DFT results

We ran r2SCAN with HSE06 band edges on O_As in ordered TiRhSb0.5As0.5 (Pm) (on the 1a site, fractional coordinates 0.25, 0, 0.24) (remark: further charges may be stable) and found that its photoluminescence linewidth at 300 K for recombination of a valence-band hole with the defect in charge state -2 is 0.19 eV.
We ran r2SCAN with HSE06 band edges on C_N in anti-bixbyite trimagnesium dinitride (on the 8a site, fractional coordinates 0, 0, 0) and found that its photoluminescence linewidth at 300 K for recombination of a valence-band hole with the defect in charge state -1 is 0.49 eV.
When Te_Sb in Na3SbO3 (I-43m) is calculated with r2SCAN with HSE06 band edges, the photoluminescence linewidth at 300 K for recombination of a valence-band hole with the defect in charge state 0 is 0.57 eV.
We ran r2SCAN+rVV10 with HSE06 band edges on S_i in In2Se2S (I4_1md) and found that its photoluminescence linewidth at 300 K for recombination of a valence-band hole with the defect in charge state -2 is 0.44 eV.
We ran r2SCAN with HSE06 band edges on Al_Si in stetindite (cerium(IV) orthosilicate) and found that its 300 K emission peak width (FWHM) for capture of a CBM electron by the 0 charge state is 0.54 eV.
When Ca_i in K2NiF4-type calcium orthosilicate (I4/mmm) is calculated with r2SCAN with HSE06 band edges (remark: further charges may be stable), the photoluminescence linewidth at 300 K for recombination of a valence-band hole with the defect in charge state +1 is 0.74 eV.
We ran r2SCAN with HSE06 band edges on Li on Sr's site in β-Sr2SiO4 (P21/c) (site 4e at 0.31 0.16 0.08) (remark: further charges may be stable) and found that its 300 K emission peak width (FWHM) for capture of a CBM electron by the 0 charge state is 0.78 eV.
We ran r2SCAN with HSE06 band edges on Al_Sc in Ba6Sc2Al4O15 (P2/c) (remark: further charges may be stable) and found that its 300 K emission peak width (FWHM) for capture of a CBM electron by the +1 charge state is 0.75 eV.
We ran r2SCAN with HSE06 band edges on F vacancy in CaF2 (Pnma) (site 4c at 0.48 0.25 0.84) and found that its photoluminescence linewidth at 300 K for recombination of a valence-band hole with the defect in charge state 0 is 0.79 eV.
We ran r2SCAN with HSE06 band edges on V_Tb in Tb3WO6(BO3) (P6_3) (remark: further charges may be stable) and found that its 300 K emission peak width (FWHM) for capture of a CBM electron by the -2 charge state is 0.79 eV.
When Sc_i in scheelite-type scandium orthovanadate is calculated with r2SCAN with HSE06 band edges, the photoluminescence linewidth at 300 K for recombination of a valence-band hole with the defect in charge state +2 is 0.62 eV.
We ran r2SCAN with HSE06 band edges on Li on Zn's site in CaZnO2 (Pna21) and found that its 300 K emission peak width (FWHM) for capture of a CBM electron by the 0 charge state is 0.56 eV.
When V_O in Ti3Sn7O20 (Cmmm) (8o position, fractional coordinates 0.2, 0, 0.3) is calculated with r2SCAN with HSE06 band edges (remark: further charges may be stable), the photoluminescence linewidth at 300 K for recombination of a valence-band hole with the defect in charge state 0 is 0.63 eV.
When F_O in lithium metagermanate (Li2GeO3) (Cmc2_1) (on the 8b lattice site at 0.15, 0.18, 0.4) is calculated with r2SCAN with HSE06 band edges, the photoluminescence linewidth at 300 K for recombination of a valence-band hole with the defect in charge state -1 is 0.76 eV.
We ran r2SCAN with HSE06 band edges on N_i in dilithium cyanamide (Li2CN2) (I4/mmm) and found that its photoluminescence linewidth at 300 K for recombination of a valence-band hole with the defect in charge state 0 is 0.84 eV.
We ran HSE06 on W_i in cubic dysprosium sesquioxide (remark: further charges may be stable) and found that its photoluminescence linewidth at 300 K for recombination of a valence-band hole with the defect in charge state +2 is 0.61 eV.
When V_N in ordered Sc0.125Ga0.875N (Cm) (on the 2a site, fractional coordinates 0.76, 0, 0.65) is calculated with r2SCAN with HSE06 band edges (remark: further charges may be stable), the 300 K emission peak width (FWHM) for capture of a CBM electron by the +2 charge state is 0.52 eV.
We ran r2SCAN with HSE06 band edges on Al_Ti in rhombohedral barium metatitanate and found that its 300 K emission peak width (FWHM) for capture of a CBM electron by the 0 charge state is 0.64 eV.
We ran r2SCAN with HSE06 band edges on Al_Y in YAB (yttrium aluminium borate) (R32) and found that its photoluminescence linewidth at 300 K for recombination of a valence-band hole with the defect in charge state -1 is 0.89 eV.
When interstitial Ta in rhombohedral YOF (R-3m) is calculated with HSE06 (remark: further charges may be stable), the photoluminescence linewidth at 300 K for recombination of a valence-band hole with the defect in charge state +2 is 0.57 eV.
When V_N in beta-gallium mononitride is calculated with r2SCAN with HSE06 band edges, the 300 K emission peak width (FWHM) for capture of a CBM electron by the +2 charge state is 0.53 eV.
We ran r2SCAN with HSE06 band edges on Zn_Li in Li4UO5 (I4/m) (remark: further charges may be stable) and found that its photoluminescence linewidth at 300 K for recombination of a valence-band hole with the defect in charge state 0 is 0.53 eV.
When Mg_Sc in Y3ScO6 (R-3) (on the 3a site, fractional coordinates 0, 0, 0) is calculated with r2SCAN with HSE06 band edges, the 300 K emission peak width (FWHM) for capture of a CBM electron by the 0 charge state is 0.66 eV.
When N_O in akimotoite (magnesium metasilicate) is calculated with r2SCAN with HSE06 band edges, the 300 K emission peak width (FWHM) for capture of a CBM electron by the 0 charge state is 0.84 eV.
We ran r2SCAN with HSE06 band edges on C on N's site in beta-Ge3N4 (P63/m) (site 6h at 0.33 0.3 0.25) and found that its photoluminescence linewidth at 300 K for recombination of a valence-band hole with the defect in charge state -1 is 0.52 eV.
When K_Ba in BaGeSi3O9 (P-6c2) is calculated with r2SCAN with HSE06 band edges (remark: further charges may be stable), the 300 K emission peak width (FWHM) for capture of a CBM electron by the 0 charge state is 0.81 eV.
We ran r2SCAN with HSE06 band edges on C_O in alpha-gallium sesquioxide (R-3c) and found that its photoluminescence linewidth at 300 K for recombination of a valence-band hole with the defect in charge state +2 is 0.74 eV.
We ran r2SCAN with HSE06 band edges on N on O's site in BaSi(PO4)2 (C2/m) (site 8j at 0.02 0.25 0.33) (remark: further charges may be stable) and found that its 300 K emission peak width (FWHM) for capture of a CBM electron by the 0 charge state is 0.90 eV.
When P_S in 2H-stannic sulfide is calculated with r2SCAN+rVV10 with HSE06 band edges (remark: further charges may be stable), the photoluminescence linewidth at 300 K for recombination of a valence-band hole with the defect in charge state -1 is 0.34 eV.
We ran r2SCAN+rVV10 with HSE06 band edges on Te_Br in Ta3SBr7 (Cm) (on the 2a site, fractional coordinates 0.44, 0, 0.27) and found that its photoluminescence linewidth at 300 K for recombination of a valence-band hole with the defect in charge state -1 is 0.24 eV.
We ran r2SCAN with HSE06 band edges on Cr_Ga in Ca3Ga2P4 (C2/c) and found that its 300 K emission peak width (FWHM) for capture of a CBM electron by the 0 charge state is 0.30 eV.
We ran r2SCAN with HSE06 band edges on V_S in KAg5S3 (P-62c) (Wyck. 6h, x/a = 0.09, y/b = 0.87, z/c = 0.25) (remark: further charges may be stable) and found that its 300 K emission peak width (FWHM) for capture of a CBM electron by the +1 charge state is 0.28 eV.